{"formula": "C₁₆H₁₄K₂N₆O₅", "sg": "C2", "xc": "r²SCAN", "remark": "signs depend on the cell's orientation", "second-harmonic generation coefficient d16 [pm/V]": -0.53, "second-harmonic generation coefficient d22 [pm/V]": -0.46, "second-harmonic generation coefficient d23 [pm/V]": -0.14, "second-harmonic generation coefficient d14 [pm/V]": 0.00}
{"formula": "Ca₂Si₉B₃₆C", "sg": "Cm", "xc": "r²SCAN", "B a-axis RMS displacement at 298 K [Å]": 0.062, "root-mean-square displacement of boron atoms along b at 298 K [Å]": 0.062, "√⟨u_c²⟩ of B at 298 K [Å]": 0.061, "C a-axis RMS displacement at 298 K [Å]": 0.055, "root-mean-square displacement of carbon atoms along b at 298 K [Å]": 0.060, "√⟨u_c²⟩ of C at 298 K [Å]": 0.056}
{"formula": "chalcopyrite In₀.₅Ga₀.₅P", "sg": "I-42d", "case": "In 3d5/2", "xc": "HSE06", "binding energy E_B (E_VBM = 0) [eV]": 441.09}
{"formula": "MgMn2Si4O12", "sg": "C2", "xc": "r2SCAN+U and HSE06", "elastic stiffness C46 [GPa]": -11.0}
{"formula": "Zr₆Bi₂P", "sg": "P-62m", "xc": "PBEsol + SOC", "transition temperature T_c calculated with μ* set to 0.10 [K]": 4.0, "transition temperature T_c calculated with μ* set to 0.16 [K]": 1.8}
{"formula": "silver perrhenate", "sg": "I4₁/a", "case": "electrons as charge carriers", "xc": "r2SCAN + SOC", "maximum power factor divided by relaxation time at 300 K [×10¹⁰ W/(m K² s)]": 8.5, "maximum power factor divided by relaxation time at 600 K [×10¹⁰ W/(m K² s)]": 18, "maximum power factor divided by relaxation time at 900 K [×10¹⁰ W/(m K² s)]": 27}
{"formula": "Sr9Cu2Zn4O14", "sg": "C2/m", "case": "at 300 K", "xc": "r²SCAN", "median free path ℓ of the phonons that carry heat [nm]": 36, "median phonon group velocity (heat-carrying modes) [km/s]": 2.5, "τ_median of heat-conducting phonons [ps]": 14}
{"formula": "MnHf(AsO4)2", "sg": "I-4m2", "case": "at 600 K", "xc": "r2SCAN+U", "cubic-to-harmonic force ratio in percent at classical thermal displacements": 21, "100 × τ_4ph⁻¹/τ_total⁻¹ for heat-carrying modes": 11, "percent of lattice heat conduction due to interband phonon tunneling": 15}